Computed values

We ran ωB97M-V//ωB97X-D3(BJ) on the gas-phase dissociation GaMe(CF3) → GaMe + CF3 (remark: not checked against measurements) and found that its 0 K bond dissociation energy is 1.44 eV.
We ran G₀W₀@r²SCAN + r²SCAN relaxation energies on interstitial Ta in alpha-Ga2O3 [R-3c] (remark: a lower state may be missing; spin-orbit coupling matters here, and is left out; less sure for a partly filled d or f shell; an unsure finite-size correction; the host's gap may be too narrow; not converged with the cell's size; not checked against measurements) and found that its (+3/+5) transition level above the valence band is 3.49 eV.
When the Ta-Cl complex formed by replacing two Cu atoms with one Ta and one Cl in copper (Cu) [Fm-3m] (108-atom host supercell) is calculated with r2SCAN (remark: this method missed its lab check on indium's pairs in Cu and Ag; the interaction reaches far, so further shells and periodic images may matter), the binding energy (most stable structure identified, positive for attraction and negative for repulsion) is 0.105 eV.
We ran rev-vdW-DF2 on the band of the C-H stretch of CH3 bonded to N (the higher in wavenumber of 2 such; 2 modes per cell) at the reacting site after the step N-H* + SiMe2(NMe2)2 → N-SiMe2(NMe2)* + HNMe2 on β-Si3N4(0001) surface terminated with 6.0 NH2 and 6.0 NH per nm² (supercell cross-section 1.5 nm²) (remark: not checked against measurements; the product may have lower forms) and found that its absolute IR intensity A per cell (E-field perpendicular to the surface) is 3.6 km/mol.
We ran r²SCAN+rVV10 on rev-vdW-DF2 geometries on an ordered monolayer of the alkene C13H24 (Si-H* + R-CH=CH2 → Si-CH2CH2R*, R = undec-10-enyl) on Si(100)-(2×1), with one H on each dimer atom (3.38 molecules per nm², 2 per cell) (remark: not checked against measurements) and found that its SAM formation energy per molecule vs the unfunctionalized surface and gas-phase precursor (negative if exothermic) is -2.38 eV.
When Hf0.5Zr0.5O2 (polar orthorhombic Pca2₁) doped with Pb on 6.25% of the cation sublattice and charge-balanced by vacancies on 3.12% of O sites (fully relaxed, one Hf15Zr15Pb2O62 SQS, uniform shift-across (SA) switching path through Pbcm, O passing through the cation planes) is calculated with r²SCAN+rVV10, the transition-state cell volume normalized per cation site is 33.13 Å3 and the theoretical electronic band gap (at the transition state) is 3.35 eV.
When the gas-phase reaction Hacac → CH3C(O)CHCCH2 + H2O (Hacac: acetylacetone (enol)) is calculated with r²SCAN-D4//PBE0-D3(BJ) (remark: not checked against measurements), the ΔHr(T = 298 K) is 184.4 kJ mol⁻¹.
We ran r²SCAN ΔSCF on r²SCAN+rVV10 geometries on an O atom (bonded to Mo, and to Ru of the surface; one of 2 alike) of intact adsorbed MoO2Cl2 on Ru(0001) (clean surface) (adsorbed at an areal density of 0.99/nm²) (remark: its lab check passed, but had no case like this; partly dissociated, with a bond stretched by over 18%; at best metastable, as a reacted form is lower) and found that its O 1s BE (vs. EF, one-point calibration to experiment) is 529.79 eV.
We ran harmonic transition-state theory on RPBE//rev-vdW-DF2 on Ni(cyclo[C(CHCH3)CHCHCHCH])* → Ni* + cyclo[C(CHCH3)CHCHCHCH]* on Al/Ni-terminated NiAl(110) (remark: DFT didn't follow the whole path) and found that its log10 of the forward rate coefficient in s⁻¹ at 200 °C is -4.6, its log10 of the forward rate coefficient in s⁻¹ at 300 °C is -1.5, its log10 of the forward rate coefficient in s⁻¹ at 400 °C is 0.7 and its log10 of the reverse rate constant in s⁻¹ at 300 °C, per site at unit coverages is 10.1.
We ran harmonic transition-state theory on RPBE//rev-vdW-DF2 on the reaction of adsorbed N(CH3)2 with adsorbed H2O2 to form adsorbed HN(CH3)2 and OOH on W(110) (remark: only an estimate, as no saddle converged; a reactant or product has no intact minimum) and found that its log10 of the reverse rate constant in s⁻¹ at 300 °C, per site at unit coverages is 2.8.
When Mo on Ta's site in TaSi2 [P6222] (rich limits set by the pure elements or spontaneous vacancies, ignoring other compounds) is calculated with RPBE on r²SCAN geometries (remark: not checked against measurements), the Mo impurity formation energy in the Ta-rich limit, referenced to bulk Mo is 0.17 eV and the Mo impurity formation energy in the Si-rich limit, referenced to bulk Mo is -1.16 eV.
We ran HSE06 on r²SCAN geometries on a Zn atom (with a share of the trapped electrons; neighbours O at 1.95, 1.99 and 2.04 Å; nearest metal Zn at 2.47 Å; 1.82 Å from the defect) at an O vacancy (charge 0; the missing O was bonded to 1 Ga and 3 Zn; nearest metals Ga at 1.6 Å, Zn at 1.8 Å, Zn at 1.8 Å, Zn at 3.1 Å and Ga at 3.4 Å) in a-InGaZnO4 model prepared by cooling at 3 K/ps (remark: such values missed their lab check; a learned potential made the glass) and found that its ⁶⁷Zn quadrupolar coupling constant C_Q is -16.3 MHz and its electric field gradient asymmetry parameter is 0.31.
When the reaction Si-C + HF → Si-F + H-C of one molecule with one Si-C bond in organosilicate glass (SiCOH) with 25% of the bridging O atoms replaced by CH2 (Si32C16O48H32 supercell) (at one 1.86 Å Si–C linkage selected for a low-energy saddle point, target Si bonded to 2 O and 2 C, leaving C to 2 H and 2 Si, with Si–C–X angles of 105°, 106° and 126°) is calculated with PBE0-D3(BJ) on r²SCAN+rVV10 geometries (remark: not checked against measurements; the glass is a bond-switching model), the energy of the pre-reaction complex relative to the gas-phase molecule and the bare glass is -0.29 eV.
When bare α-quartz SiO2(0001), closed by siloxane bridges is calculated with PBEsol ΔSCF on r²SCAN+rVV10 geometries (remark: its lab check passed, but had no case like this), the Si 2p3/2 core ionization energy at an interior site around 4 Å deep (from the vacuum level, calibrated to one experimental peak) is 108.74 eV and the O 1s core ionization energy at an interior site around 4 Å deep (from the vacuum level, calibrated to one experimental peak) is 538.28 eV.
When cubic SiC (3C, F-43m) doped with 4.5×10²⁰ cm⁻³ Ga (0.926% of the C sites) (neutral dopants in a periodic supercell, undoped r2SCAN lattice parameters, without SOC) is calculated with LAK on r²SCAN geometries (remark: not checked against measurements; one dopant per cell can't show mixed charge states), the number of mobile carriers per dopant in the bands of the host is 0.00.
When the reaction O-H* + MoCl5 → O-MoCl4* + HCl at a full inhibitor layer of pyrrole (bound by pyrrole + OH* → C4H4N* + H2O; 2.7 per nm²), less one molecule per cell, on amorphous Al2O3 film surface with an areal OH density of 7.2/nm² (lateral cell area 1.11 nm², under 10 Pa of gas) is calculated with transition-state theory on HSE06-D3(BJ)//r²SCAN+rVV10 (remark: not checked against measurements; an unconfirmed saddle; its electronic state is in doubt; one patch of a glass that a learned potential made; the separated products may be too high; the slab has a lower form; with estimated vibrations), the lg(r_net / s⁻¹) per site, competing pathways excluded, T = 250 °C is 4.1, the lg(r_net / s⁻¹) per site, competing pathways excluded, T = 400 °C is 4.1 and the lg(r_net / s⁻¹) per site, competing pathways excluded, T = 550 °C is 4.0.
We ran RPBE//rev-vdW-DF2 on C6* (chain) → CCCC* + C2* on Rh(211) (chain-C6: a chain of bare carbon atoms) and found that its forward barrier Ea,fwd, referenced to the adsorbed reactant is 0.99 eV.
When substitutional Te on the O site (Te_O) in monoclinic zirconia (O site, CN = 3 (Zr), d_avg = 2.09 Å, M = 0 μB (q = 0), 1 μB (q = -1)) is calculated with HISS (remark: the host also self-traps holes; such values missed their lab check), the photon energy of vertical emission on hole capture at charge -1, if radiative is 4.68 eV.
We ran harmonic transition-state theory on optB88-vdW//rev-vdW-DF2 on cleavage of hydrogen from surface-bound CH3C(CH2)NCHC, with CH2C(CH2)NCHC and H both staying adsorbed, on NiSi2(111) terminated by silicon (remark: the same calculation in rev-vdW-DF2 missed its lab check on barriers) and found that its log10 of the forward rate coefficient in s⁻¹ at 200 °C is 6.0, its log10 of the forward rate coefficient in s⁻¹ at 300 °C is 7.1, its log10 of the forward rate coefficient in s⁻¹ at 400 °C is 7.9 and its log10 of the reverse rate constant in s⁻¹ at 300 °C, per site at unit coverages is 4.8.
When the In-Pt complex formed by replacing two Ag atoms with one In and one Pt in silver (Ag) [Fm-3m] (separated by 5.03 Å, their lattice sites by 5.03 Å, 2 host atoms adjacent to both, 108-site supercell) is calculated with r2SCAN, the relaxation volume change ΔV_rel on pairing is 0.4 Å3, the maximum host-atom displacement is 0.04 Å, the Bader charge on In is 0.47 e, the shortest indium-silver distance is 2.92 Å, the In off-site displacement is 0.01 Å and the Bader charge on Pt is -0.52 e.
When the aqueous [Al(C3H7NO2)(OH)(H2O)4]²⁺ ion (octahedral, singlet, ligand bound by 1 carboxyl O, protonated at amine N; ligand, in any protonation state: β-alaninate) is calculated with ωB97M-V/SMD//B3LYP-D4 with no outer waters, the highest occupied MO energy is -10.711 eV, the LUMO level (possibly a diffuse orbital) is 0.390 eV, the continuum solvation energy is -868.2 kJ mol⁻¹ and the molecular dipole moment referenced to the center of mass is 11.54 D.
When TlLa3C [Pm-3m] (structure optimized with r2SCAN) is calculated with HSE06 + Boltzmann transport with a constant mean free path (remark: the same calculation in r2SCAN missed its lab check), the apparent charge-carrier density from the modulus of the mean Hall constant at 295 K is 0.870 ×10²² cm⁻³ and the Hall mobility at 295 K divided by the mean free path in nm is 1.45 cm² V⁻¹ s⁻¹.
When a surface Hf atom (bonded to 6 O, and to 2 O of the adsorbate; 3.1 Å below the adsorbate-free surface's top heavy atom) beside reacted CF3COOH (split into C2F3O2 (on Hf) and H (on O)) on am-HfO2 with a surface OH concentration of 6.7 per nm² (adsorbed at an areal density of 0.84/nm²) is calculated with r²SCAN on r²SCAN+rVV10 geometries (remark: one small patch, and a learned potential made the glass; other products may be lower), the ground-state partial charge on Hf from Bader analysis is 2.67 e and the q_Bader(Hf) with the core hole (hole charge included) is 2.81 e.
When the reaction BuCCH → C6H10* (in which its C bonds to the surface's N; BuCCH = 1-hexyne) on TiN (100), bare (lateral cell area 1.16 nm², under 10 Pa of gas) is calculated with transition-state theory on r²SCAN+rVV10 (remark: this method missed its lab check on sticking probabilities; with estimated vibrations), the log10(ν / s⁻¹) of the reaction out of the adsorbed state at 250 °C is 13.2 and the log k (base 10, k in s⁻¹) for the surface reaction from the adsorbed state at 250 °C is 4.2.